First-principles data

Compound  Symmetry  Method  Electronic DOS in a window of about ±0.2 eV centered on the Fermi energy [states/eV per atom]  Average Fermi velocity [10⁵ m/s]
WMoN2  P-3m1  PBE+rVV10L  0.436  7.444